Computed values

| Compound | Symmetry | Case | Method | Remark | Result |
|---|---|---|---|---|---|
| monoclinic ZrO2 | P21/c | C on O's site, on the O site with 3 Zr neighbours at a mean 2.09 Å, net spin 0 μB at charge +6 and 1 μB at charge +5 | DD-r2SCAN | it has rearranged away from the named sites; one charge is never the lowest (negative U); an unsure charge correction | (5+/6+) defect level above the top of the valence band 3.32 eV; (5+/6+) defect level below the bottom of the conduction band 2.69 eV |
| amorphous 3:2:1 indium-gallium-zinc oxide | - | O atom (bonded to 2 In and 2 Ga at 1.93 to 2.47 Å), defect-free, melt-quenched sample 7 | r²SCAN | such values missed their lab check; a learned potential made the glass | electric quadrupole coupling constant C_Q of the O-17 nucleus -2.55 MHz; electric field gradient asymmetry parameter 0.28 |
| rutile SnO2 | - | substitutional Be on the Sn site (BeSn), q = -2, Be relaxed off-site, no electron–phonon scattering, defect density 1e20 cm⁻³ | PBEsol (partly with r2SCAN force constants) + T-matrix and Boltzmann transport | the same calculation in r2SCAN missed its lab check on dopants that give free carriers; the defect's scattering is probably a little low | mode-averaged phonon-defect scattering rate at 1.5 THz with only the interatomic force constants (IFCs) perturbed 110 ns⁻¹; mode-averaged phonon-defect scattering rate at 2 THz with only the interatomic force constants (IFCs) perturbed 53 ns⁻¹; mode-averaged phonon-defect scattering rate at 3 THz with only the interatomic force constants (IFCs) perturbed 96 ns⁻¹; mode-averaged phonon-defect scattering rate at 4 THz with only the interatomic force constants (IFCs) perturbed 99 ns⁻¹; mode-averaged phonon-defect scattering rate at 6 THz with only the interatomic force constants (IFCs) perturbed 120 ns⁻¹; mode-averaged phonon-defect scattering rate at 8 THz with only the interatomic force constants (IFCs) perturbed 120 ns⁻¹ |
| amorphous In-Ga-O with In:Ga = 3:1 | - | O atom (bonded to 4 In; 2.66 Å from the defect) at interstitial H (charge -1; as H on metal; nearest metals In at 1.9 Å, In at 1.9 Å, In at 2.4 Å, In at 3.1 Å and In at 3.2 Å) | r²SCAN | not checked against measurements; a learned potential made the glass; usually not the lowest form at this charge; without the cell's charged background, about 0.2 eV higher per unit of positive charge; with the core hole its sign may differ | O 1s binding energy shift in the initial-state approximation, relative to the O mean in the pristine film -0.35 eV; initial-state O 1s core-level binding energy shift relative to the same atom in the defect-free structure -0.12 eV |
| anatase TiO2 (I41/amd) doped with Sb on 6.25% of the Ti sites (1.8×10²¹ cm⁻³) | - | neutral dopants in a periodic supercell, undoped r2SCAN lattice parameters, without SOC | LAK on r2SCAN geometries | not checked against measurements | electron–dopant coupling strength (RMS matrix element × cell volume, Δk = 0.66 Å⁻¹, 0.12 eV from the CB edge) 38 eV Å³ |
| Si(OH)2F-OH + HF + HCl in water, Si-O bond cleavage | - | associative reaction path, 1 M etchant as a preformed complex, 3 added explicit waters | r2SCAN-D4/SMD//B3LYP-D4 | this method missed its lab check | activation free energy at 25 °C (largest rise from the reactants or any earlier minimum) 40.6 kJ/mol; decadic logarithm of the Eyring–Polanyi rate per bond in s⁻¹ at 25 °C with the pre-formed etchant complex at 1 mol dm⁻³ 5.7 |
| polar orthorhombic (Pca21) HfO2 with Ca on 3.12% of the cation sites and Mo on 3.12% of the cation sites | - | stress-free, one quasi-random Hf30CaMoO64 cell, uniform polarization reversal through the tetragonal structure | r2SCAN+rVV10 | - | volume per cation at the transition state 33.46 Å³; computed energy band gap (at the transition state) 2.43 eV |
| rearranged form of fluorinated α-Al2O3(1-102), with terminal F and bridging F, after replacing 4.9 O per nm² by 2 F each | - | removal of one surface atom as AlF3(g), 1.22 nm² surface cell | rev-vdW-DF2//r2SCAN+rVV10 | not checked against measurements; a rebuilt layer, which a real surface needn't reach; an upper bound | removal energy of the most easily removed site found, with surface species providing any ligands 3.01 eV |
| the reaction CoCp(CO)2* → CoCp(CO)* + CO* on Co/Si-terminated CoSi(100) precovered with 15.4 H per nm² | - | 1.56 nm² cell | rev-vdW-DF2 | the barrier may be too high, as the path starts above the reactants' lowest state | Co-C bond length in the transition state (breaking bond) 2.46 Å; abs(ν_imag) at the TS, rigid slab 44 1/cm; transition-state net Bader charge of the adsorbate -0.47 e; ΔZPE‡ (forward) -0.07 eV |
| GaN | - | Mn–Al complex (MnGa–AlGa), charge -1, spin 5/2, about C1 symmetry, nucleus: Ga with 4 N at 1.90 to 1.96 Å, 3.18 Å from the atom with the most spin | HSE06 | the isotropic part lacks core polarization | gallium-69 hyperfine parameter along the principal axis of weakest coupling 7.65 MHz; middle principal value of A(⁶⁹Ga) by magnitude 8.48 MHz; ⁶⁹Ga A-tensor eigenvalue of largest magnitude 9.72 MHz |
| β-Si3N4 (0001) slab with 6.0 surface NH2 and 6.0 surface NH per square nanometer | - | etch step (*N)2(*NH)Si(NH2) + HCl(g) → (*N)2(*NH)SiCl + NH3(g) (HCl replacing NH2), 1.50 nm² surface cell | RPBE//r2SCAN+rVV10 | r2SCAN+rVV10 missed its lab check on barriers; a higher saddle may lie on the way; the saddle covers only a later part of the step; the saddle covers only part of the step | activation energy of the reverse reaction, measured from the adsorbed products 1.86 eV |
| clean Rh(111) single-crystal surface | - | ordered monolayer of the carboxylic acid C7HF5O2 (R-COOH → RCOO* + ½ H2, R = pentafluorophenyl), coverage 3.22 molecules nm⁻², 2 per surface cell | rev-vdW-DF2 | this kind of calculation missed its lab check | film thickness from the topmost atom of the uncoated substrate to the topmost atom of the monolayer, ignoring hydrogen 8.4 Å |
| O vacancy in the vicinity of the a-HfO2/a-La2O3 interface | - | interface 2, depth 4.5 Å into a-La2O3, 4 lanthanum neighbors | HISS | one site in one model; not converged with the cell's size; a lower structure may be missing; the same calculation in HSE06 missed its lab check | (+2/+1) charge transition level above the VBM of amorphous La2O3 3.64 eV |
| unpassivated Mo(110) surface | - | reaction Cu(acac)2 → Cu(acac)* + acac* (dissociative adsorption), 1.12 nm² surface cell | r2SCAN+rVV10 | a bond of the adsorbed molecule has already changed | ΔZPE_ads before reaction -0.12 eV |
| reaction of H3O⁺(aq) with the TiO2 model cluster Ti(OH)3-OTi(OH)3 that hydrolyzes the Ti–O bond | - | no extra explicit waters, [etchant] = 1 mol/L, by hydrolysis | ωB97M-V/SMD//B3LYP-D4 | this method missed its lab check; includes the metal's uptake of water; the metal may hold too few waters; with so few waters the separated reactants lie too high, so the etchant seems too reactive; forms with a further bridge, which can be much lower, were left out | electronic energy of the entrance-channel complex relative to the separated-reactant asymptote -96.2 kJ/mol; electronic energy of the transition state relative to the separated reactants (Ti-O breaks and H transfer) -29.7 kJ/mol; electronic energy of the post-reactive complex measured from the reactants at infinite separation -47.9 kJ/mol |
| hexagonal MoP | P-6m2 | Pd_i migration | optB86b-vdW on r2SCAN geometries | not checked against measurements | migration energy along [001] 1.83 eV; 3D migration barrier 1.87 eV; solution energy at the highest saddle point, relative to bulk Pd 6.84 eV |
| the reactant complex of the gas-phase ligand exchange TaBr5 + SiH2I2 → TaBr4I + SiH2BrI | - | singlet | ωB97X-D3(BJ) | - | silicon–bromine distance for the bond that the reaction forms 3.36 Å; Si–Br Mayer BO (bond made in the reaction) 0.06 |
| bond scission in SiH2I2* yielding SiH2I* + I* on Si-terminated TaSi2(10-12) after adsorption of an additional 11.8 Si atoms nm⁻² | - | surface cell area 1.53 nm² | rev-vdW-DF2 | - | Si-I bond length in the transition state (breaking bond) 2.63 Å; abs(ν_imag) at the TS, rigid slab 41 1/cm; transition-state net Bader charge of the adsorbate -0.23 e; ΔZPE‡ (forward) -0.02 eV |
| cubic Ni3Si | Pm-3m | substitutional Y on the Ni site (YNi) | r²SCAN | - | Y Bader charge 1.43 e; Y site moment, m(Y) 0 μB; defect relaxation volume 18.3 Å³; closest Y-Ni contact 2.58 Å; closest Y-Si contact 2.73 Å |
| lone Ti ad-atom on Ni(100) | - | - | RPBE | the same calculation in r2SCAN+rVV10 missed its lab check on metal adatoms | adsorption energy relative to the free atom (negative = bound) -5.192 eV |
| reaction ZrCp2Cl2* + Al(CH3)3* → ZrCp2Cl* + Al(CH3)3Cl* on Al-terminated D023-ZrAl3(110) | - | - | optB88-vdW//rev-vdW-DF2 | the same calculation in rev-vdW-DF2 missed its lab check; the path may rise further; only an estimate, as no saddle converged | ΔE‡ from the separately adsorbed reactants 0.40 eV |
| PtSi | Pnma | free-standing 1.68 nm thick (100) film, 24 atomic layers, both faces Si-terminated and cut 0.96 Å above the next Pt layer, 300 K, current along [001] | PBEsol on rescaled r2SCAN geometries | not checked against measurements | width-normalized ballistic conductance 8.08 G₀/nm; Sharvin conductance per unit cross section G_Sh/A 0.373 ×10¹⁵ S/m²; per-area ballistic conductance ratio (G/A)/(G/A)_bulk 0.938; conductivity relative to bulk at the same constant relaxation time 0.696 |
| hexagonal NbB2 | P6/mmm | Li_i migration | r²SCAN | - | q_Bader(Li) at the transition state 0.74 e; transition-state lithium magnetic moment 0 μB; defect relaxation volume in the saddle-point configuration 10.2 Å³; nearest lithium-boron distance at the transition state 1.88 Å; nearest lithium-niobium distance at the transition state 2.00 Å |
| Si | - | substitutional Bi (BiSi), charge 0, spin 1/2, about Td symmetry, nucleus: Si with 3 Si at 2.33 Å and 1 Bi at 2.63 Å, with the most spin, mean of 4 alike | PBEsol on HSE06 geometries | the cell is far too small for this state | Voronoi atomic spin population ρ 0.043 electrons |
| orthorhombic Sb2S3 | - | substitutional Ta on the Sb site (TaSb), Wyckoff 4c, CN = 5 (S), d_avg = 2.70 Å, μ_i = μ_i(elemental phase) | HSE06 | a lower state may be missing; a hybrid suits this metal reservoir poorly; not checked against measurements | defect formation energy with E_F halfway between the VBM and CBM -1.94 eV; stable charge state q at midgap E_F 2 e; defect formation energy of the +2 charge state for E_F at the valence band edge -3.78 eV; defect formation energy of the +1 charge state for E_F at the valence band edge -2.44 eV; defect formation energy of the -1 charge state for E_F at the valence band edge 0.54 eV; defect formation energy of the -2 charge state for E_F at the valence band edge 2.19 eV |
| fluorite CaF2 | - | F–Na complex (F_i–Na_Ca), most stable geometry for each charge state | HSE06 | not checked against measurements | (0/1+) defect level above the top of the valence band 0.83 eV; pressure coefficient of ε(+1/0) − E_V -16 meV/GPa; pressure coefficient of E_C − ε(+1/0) 92 meV/GPa |
| cubic OsAl | Pm-3m | substitutional Y on the Os site (YOs) | PBEsol on r2SCAN geometries | not checked against measurements | solution energy of Y relative to bulk Y and bulk Os 1.30 eV |
| GaAs | - | H–Sn complex (H_i–Sn_Ga), charge +1, spin 1/2, about C3v symmetry, nucleus: As with 1 H at 1.56 Å, 3 Ga at 2.48 Å and 1 Sn at 2.95 Å, 2.95 Å from the atom with the most spin | PBEsol on HSE06 geometries | this charge is never the stable one | C_Q(⁷⁵As) 60.7 MHz; Voronoi atomic spin population ρ 0.047 electrons |
| baddeleyite-type HfO2 | - | substitutional Sc on the Hf site (ScHf), charge +1, spin 1, about C1 symmetry, nucleus: O with 3 Hf at 2.05 to 2.20 Å, 4.03 Å from the atom with the most spin | DD-PBE0 on HSE06 geometries | a lower, rearranged state exists | a_iso(¹⁷O) -9.22 MHz; ¹⁷O dipolar hyperfine coupling T (A∥ = a_iso + 2T) -8.96 MHz; ¹⁷O quadrupolar coupling constant C_Q -2.21 MHz; Voronoi atomic spin population ρ 0.105 electrons |
| aq. H2O2 oxidation of Si(OH)2F-GeH3 (Si-Ge bond, SiGe cluster model) | - | 3 extra explicit H2O, [etchant] = 1 M, multistep oxidation pathway | ωB97M-V/SMD//B3LYP-D4 | this method missed its lab check | electronic energy of the entrance-channel complex relative to the separated-reactant asymptote -43.6 kJ/mol; electronic energy of TS1 (Si–O bond formation and H transfer) relative to the separated reactants -9.7 kJ/mol; ΔE_elec of the intermediate (adduct) vs. separated reactants -12.9 kJ/mol; TS2 electronic energy relative to separated reactants (Ge-O forms, Si-Ge breaks, O-O breaks, H transfer) 25.1 kJ/mol; electronic energy of the post-reactive complex measured from the reactants at infinite separation -520.8 kJ/mol |
| solid Hf(C8H16NO)4 (C8H16NO has SMILES CC(C)N=C([O-])C(C)(C)C) | - | molecular crystal, space group Cc, 2 formula units per primitive cell, hypothetical packing copied from the Zr analogue | rev-vdW-DF2 | this method missed its lab check on differences between like compounds; melting and decomposition are ignored; this method overstates metal-organics' vapor pressures, on average over tenfold; this functional's sublimation energies depend on the pseudopotentials | log10(p_vap/Pa) at 25 °C -9.7; log10(p_vap/Pa) at 200 °C 0.5; log10(p_vap/Pa) at 250 °C 2.2; log10(p_vap/Pa) at 300 °C 3.5; T_sub(P_vap = 1 Torr) 522 K |
| interstitial hydrogen in amorphous indium silicon oxide (In:Si = 5:1) | - | independent structural model 2 with 155 atoms | HSE06 | a learned potential made the glass; not checked against measurements; the RPA puts such levels lower in energy | (+1/-1) CTL below the CBM (minimum-energy site for each charge, hydridic H only at -1) -0.99 eV; E_CBM − ε(+1/-1), each charge state in its own ground-state site -0.54 eV |